DFT results

Crystal	System	Method	Remark	Result
reaction Ru(CH2CHCHCH2)(PhEt)* → Ru(PhEt)* + CH2CHCHCH2* on Ru(0001) precovered with 7.5 O per nm²	1.59 nm² cell, PhEt: ethylbenzene	r2SCAN+rVV10//rev-vdW-DF2	the same calculation in rev-vdW-DF2 missed its lab check on clean surfaces' barriers; the barrier may be far too high, as the path may not begin at the reactant's lowest pose; DFT didn't follow the whole path; the saddle is mainly another motion than the bond's breaking	apparent activation barrier, referenced to the gas-phase reactant -0.38 eV; ΔETS relative to the clean surface (gas-phase reference for both) 3.07 eV
reaction Si3H8* → SiH3SiH2* + SiH3* on Si-terminated C54-TiSi2(111) precovered with 3.9 (Cp) per nm²	surface cell area 1.82 nm²	optB88-vdW//rev-vdW-DF2	the same calculation in rev-vdW-DF2 missed its lab check on clean surfaces' barriers; the layer has a lower arrangement that the search missed; the saddle has no imaginary mode on a rigid slab; the layer rearranges into a higher form than its reference, and a lower one may exist; DFT didn't follow the whole path	apparent activation barrier, referenced to the gas-phase reactant 1.80 eV
SiH2I2* → SiH2I* + I* on NbSi2(10-12), Si-terminated, 7.8 CH3O nm⁻² precoverage	surface cell area 1.53 nm²	optB88-vdW//rev-vdW-DF2	the same calculation in rev-vdW-DF2 missed its lab check on clean surfaces' barriers; the saddle has no imaginary mode on a rigid slab; the surface itself rearranges; the layer rearranges into a higher form than its reference, and a lower one may exist; any barrier to entering the layer is left out	apparent activation barrier, referenced to the gas-phase reactant 2.38 eV
the reaction WOF4* → WOF3* + F* on Si-terminated tetragonal WSi2(112) precovered with 5.6 I per nm²	1.24 nm² cell	optB88-vdW//rev-vdW-DF2	the same calculation in rev-vdW-DF2 missed its lab check on clean surfaces' barriers; the layer has a lower arrangement that the search missed; the surface itself rearranges; the layer rearranges into a higher form than its reference, and a lower one may exist; may include a further rebuilding of the surface	apparent activation barrier, referenced to the gas-phase reactant 0.49 eV
cleavage of adsorbed HI into coadsorbed H and I on an Mo(321) surface with a preexisting I coverage of 6.3 nm⁻²	surface cell area 1.11 nm²	RPBE//rev-vdW-DF2	any barrier to entering the layer is left out	apparent activation barrier, referenced to the gas-phase reactant 0.35 eV
SiH2I2* → SiHI2* + H* on O-precovered, Si-terminated Mo3Si(110) (17.0 O/nm²)	surface cell area 1.35 nm²	RPBE//rev-vdW-DF2	the layer has a lower arrangement that the search missed; the barrier may be too high, as the path starts above the reactants' lowest state; the saddle has no imaginary mode on a rigid slab; the surface itself rearranges; counts from the reactant's rearranged layer; the top may be too high, as its layer is in a higher form than the reactant's; the search may have missed a lower arrangement of the layer; may include a further rebuilding of the surface; any barrier to entering the layer is left out; the saddle is mainly another motion than the bond's breaking	apparent activation barrier, referenced to the gas-phase reactant 1.15 eV
splitting of an acac ligand from adsorbed Ir(acac)3, giving adsorbed Ir(acac)2 and co-adsorbed acac, on the iridium (111) surface precovered with 3.1 C2H5 per square nanometre	1.61 nm² cell, acac: acetylacetonate	r2SCAN+rVV10//rev-vdW-DF2	the same calculation in rev-vdW-DF2 missed its lab check on clean surfaces' barriers; any barrier to entering the layer is left out; DFT didn't follow the whole path	apparent activation barrier, referenced to the gas-phase reactant -0.56 eV
the reaction SiH4* → SiH3* + H* on Ni-terminated δ-Ni2Si(100) (axes b < a < c) precovered with 1.9 (EtCp) per nm²	1.57 nm² cell	r2SCAN+rVV10//rev-vdW-DF2	the same calculation in rev-vdW-DF2 missed its lab check on clean surfaces' barriers; any barrier to entering the layer is left out	apparent activation barrier, referenced to the gas-phase reactant -1.49 eV
Si3H8* → SiH3SiH2SiH2* + H* on Si-terminated IrSi(011) (b < a < c) with 5.1 F nm⁻² preadsorbed	surface cell area 1.57 nm²	rev-vdW-DF2	this method missed its lab check on clean surfaces' barriers; any barrier to entering the layer is left out	apparent activation barrier, referenced to the gas-phase reactant -0.75 eV
reaction SiH3N(CH3)2* → N(CH3)2* + SiH3* on Si-terminated CoSi2(111) precovered with 3.4 (EtCp) per nm²	surface cell area 1.49 nm²	RPBE//rev-vdW-DF2	the layer has a lower arrangement that the search missed	apparent activation barrier, referenced to the gas-phase reactant 2.93 eV
reaction AlH3(N(CH3)3)* → AlH3* + N(CH3)3* on Al-terminated Al3Ti(110) precovered with 17.9 Ti per nm²	surface cell area 1.4 nm²	RPBE//rev-vdW-DF2	the surface itself rearranges; the program warned about an electronic state; further bonds break past the saddle	apparent activation barrier, referenced to the gas-phase reactant -2.72 eV; ΔETS relative to the clean surface (gas-phase reference for both) -2.55 eV
reaction Si2H6* → 2 SiH3* on Ni/Si-terminated NiSi(111) precovered with 1.3 iPr-amd per nm²	1.54 nm² cell, iPr-amd: N,N'-diisopropylacetamidinate	r2SCAN+rVV10//rev-vdW-DF2	the same calculation in rev-vdW-DF2 missed its lab check on clean surfaces' barriers; any barrier to entering the layer is left out	apparent activation barrier, referenced to the gas-phase reactant -0.04 eV
SiH2Cl2* → SiHCl2* + H* on TaSi2(10-12), Si-terminated, 3.9 N(CH3)2 nm⁻² precoverage	surface cell area 1.53 nm²	optB88-vdW//rev-vdW-DF2	the same calculation in rev-vdW-DF2 missed its lab check on clean surfaces' barriers; the layer rearranges into a higher form than its reference, and a lower one may exist; getting through the layer probably has a higher barrier	apparent activation barrier, referenced to the gas-phase reactant -0.08 eV
reaction Rh(C2H4)2(acac)* → Rh(CH3C(O)CHC(CH2)O)(C2H4)2* + H* on Rh(111) precovered with 10.2 Si per nm²	1.57 nm² cell, acac: acetylacetonate	RPBE//rev-vdW-DF2	the surface itself rearranges	apparent activation barrier, referenced to the gas-phase reactant -0.31 eV
reaction Cu(P(CH3)3)(acac)* → Cu(CH3C(O)CHC(CH2)O)(P(CH3)3)* + H* on Al-terminated θ-CuAl2(001) precovered with 5.5 CH3 per nm²	1.83 nm² cell, acac: acetylacetonate	optB88-vdW//rev-vdW-DF2	the same calculation in rev-vdW-DF2 missed its lab check on clean surfaces' barriers; the surface itself rearranges; the layer rearranges into a higher form than its reference, and a lower one may exist	apparent activation barrier, referenced to the gas-phase reactant -1.63 eV; ΔETS relative to the clean surface (gas-phase reference for both) 0.55 eV
reaction AlH3(N(CH3)3)* → AlH3* + N(CH3)3* on Al/Ni-terminated NiAl(110) precovered with 2.4 dmap per nm²	1.64 nm² cell, dmap: 1-dimethylamino-2-propoxide	RPBE//rev-vdW-DF2	the layer has a lower arrangement that the search missed; the barrier may be far too high, as the path may not begin at the reactant's lowest pose; any barrier to entering the layer is left out	apparent activation barrier, referenced to the gas-phase reactant 0.45 eV
the reaction SiH2I2* → SiH2I* + I* on Si/Ti-terminated Ti5Si3(0001)	-	RPBE//rev-vdW-DF2	the program warned about an electronic state; it probably has a faster way to split	apparent activation barrier, referenced to the gas-phase reactant -1.62 eV
step HCl* → Cl* + H* on the Al-terminated Al3Ta(110) surface with a Cl precoverage of 8.6 nm⁻²	surface cell area 1.4 nm²	r2SCAN+rVV10//rev-vdW-DF2	the same calculation in rev-vdW-DF2 missed its lab check on clean surfaces' barriers; the layer has a lower arrangement that the search missed; the surface itself rearranges; may include a further rebuilding of the surface	apparent activation barrier, referenced to the gas-phase reactant 0.48 eV; ΔETS relative to the clean surface (gas-phase reference for both) 0.60 eV
splitting of surface-bound AlH(CH3)2 into surface-bound Al(CH3)2 and H on the Al/Sc-terminated (111) face of Al3Sc already carrying 8.6 adsorbed bromine atoms per square nanometer	surface cell area 1.16 nm²	RPBE//rev-vdW-DF2	the saddle has no imaginary mode on a rigid slab; any barrier to entering the layer is left out; the top lies below the separated reactants or products	apparent activation barrier, referenced to the gas-phase reactant 0.27 eV
surface reaction RhF6* → RhF5* + F* over MnP-structured RhSi(011), Si-terminated, axes b < a < c, with a preadsorbed Rh density of 20.2 per nm²	surface cell area 1.58 nm²	r2SCAN+rVV10//rev-vdW-DF2	the same calculation in rev-vdW-DF2 missed its lab check on clean surfaces' barriers	apparent activation barrier, referenced to the gas-phase reactant -6.29 eV; ΔETS relative to the clean surface (gas-phase reference for both) 0.43 eV
reaction Co(iPr-dad)2* → Co(CH3CH(CH3)NCHCNCH(CH3)CH3)(iPr-dad)* + H* on Co/Si-terminated CoSi(100) precovered with 2.6 CH3 per nm²	1.56 nm² cell, iPr-dad: 1,4-diisopropyl-1,4-diazabutadiene	RPBE//rev-vdW-DF2	any barrier to entering the layer is left out	apparent activation barrier, referenced to the gas-phase reactant 1.54 eV
Si2Cl6* → SiCl2SiCl3* + Cl* on NiSi2(111), Si-terminated, 5.2 CO nm⁻² precoverage	surface cell area 1.15 nm²	RPBE//rev-vdW-DF2	the surface itself rearranges	apparent activation barrier, referenced to the gas-phase reactant 2.40 eV; ΔETS relative to the clean surface (gas-phase reference for both) 0.93 eV
reaction SiH2Cl2* → SiH2Cl* + Cl* on Ru/Si-terminated CsCl-type RuSi(110) with 16.5 Ru per nm² preadsorbed	surface cell area 0.97 nm²	r2SCAN+rVV10//rev-vdW-DF2	the same calculation in rev-vdW-DF2 missed its lab check on clean surfaces' barriers; the surface itself rearranges; the program warned about an electronic state; a lower path, on which other bonds change too, may exist; the path may rise further; only an estimate, as no saddle converged	apparent activation barrier, referenced to the gas-phase reactant -0.58 eV
the reaction SiHCl3* → SiCl3* + H* on Sc/Si-terminated ScSi(010) (axes c < a < b)	-	rev-vdW-DF2	this method missed its lab check; the path may rise further; it probably has a faster way to split; only an estimate, as no saddle converged; a reactant or product has no intact minimum; further bonds break past the saddle	apparent activation barrier, referenced to the gas-phase reactant -2.88 eV